Within r2SCAN on r2SCAN+rVV10 geometries, a surface Al atom (bonded to 3 O, and to F of the adsorbate; 0.2 Å above the adsorbate-free surface's top heavy atom) beside intact adsorbed SF6 on bare α-Al2O3(0001) (coverage 0.73 per nm²) is found to have a ground-state Bader charge of Al of 2.48 e and a Q_Bader of Al (final state, incl. core-hole charge) of 2.96 e.